Calculated properties

## Sc2InAlN4 (Cmmm)
r2SCAN+SOC results
remark: doubtful: it includes the strain energy of another functional's geometry
E_form: -1.3 eV per atom

## Mg6SeTe5 (R3)
vdW-DF3-opt2 results
E_form: -1.0 eV per atom

## Ta2NbSi6 (C222)
TPSS results
E_form: -0.6 eV per atom

## Hf4PbSiAs6 (I-42m)
PET-OMat-S (machine-learned potential) results
E_form: -0.5 eV per atom

## ordered Cd2PtIn0.5Al0.5 (P-6m2)
SG4 results
E_form: -0.3 eV per atom

## Bi2GeO5 (Cmc21)
DFT-PBEsol results
E_form: -1.5 eV per atom

## Ca4PdPtAu2P4 (Imm2)
DFT-HSE06 results
E_form: -1.1 eV per atom

## W2GaC (R3m)
DFT-PBEsol results
E_form: 0.0 eV per atom

## ordered Na2AgBr1.5Cl1.5 (Amm2)
PET-OMat-S+D3(BJ) (machine-learned potential) results
E_form: -1.5 eV per atom

## ScAlNb2O8 (P2)
DFT-PBEsol results
E_form: -3.0 eV per atom

## TiNbNi (Ima2)
SevenNet-0 (machine-learned potential) results
E_form: -0.3 eV per atom

## ScNb2Mn3 (P4/mmm)
DFT-HSE06 results
E_form: 0.1 eV per atom

## Sc2ZnGeO6 (R3)
DFT-PBEsol results
E_form: -2.6 eV per atom

## TaNi2B2 (I4/mmm)
rMS-RPBEl results
E_form: -0.5 eV per atom

## Ti3Sn (Pm-3n)
DFT-HSE06 results
remark: doubtful: it includes the strain energy of another functional's geometry
E_form: -0.3 eV per atom

## W4Ag (I4/m)
DFT-HSE06 results
remark: doubtful: it includes the strain energy of another functional's geometry
E_form: 0.6 eV per atom

## BaAgBi (P63/mmc)
SCAN results
remark: doubtful: it includes the strain energy of another functional's geometry
E_form: -0.8 eV per atom

## LaAlSi2 (P-3m1)
DFT-PBEsol results
E_form: -0.5 eV per atom

## SrHfNiAs2 (I-4m2)
vdW-DF-cx results
E_form: -0.9 eV per atom

## PtNi2Pb (I-4m2)
r2SCAN+rVV10 results
remark: doubtful: it includes the strain energy of another functional's geometry
E_form: 0.1 eV per atom

## InHfSb (P4/nmm)
DFT-r2SCAN results
E_form: -0.3 eV per atom

## CaY2InS (P4/mmm)
DFT-PBEsol results
E_form: -1.0 eV per atom

## Cs2RbTlF4 (P2/m)
DFT-PBEsol results
E_form: -2.4 eV per atom

## YSc2Al2N5 (I4/mmm)
SevenNet-0 (machine-learned potential) results
E_form: -1.4 eV per atom